HfZrO4 in Pc, Rh on Hf's site, polar orthorhombic phase, Hf and Zr in alternate (001) planes, charge -2, spin 1/2, about C1 symmetry | HSE06 hybrid DFT | net spin magnetization summed over all Hf sites: 0.00 electrons | net spin magnetization summed over all O sites: 0.16 electrons | net spin magnetization summed over all Rh sites: 0.83 electrons | net spin magnetization summed over all Zr sites: 0.00 electrons
monoclinic zirconia, hafnium-tantalum pair (HfZr–TaZr), charge 0, spin 1/2, about C1 symmetry | r²SCAN on HSE06 geometries | net spin magnetization summed over all Hf sites: 0.00 electrons | net spin magnetization summed over all O sites: 0.24 electrons | net spin magnetization summed over all Ta sites: 0.59 electrons | net spin magnetization summed over all Zr sites: 0.16 electrons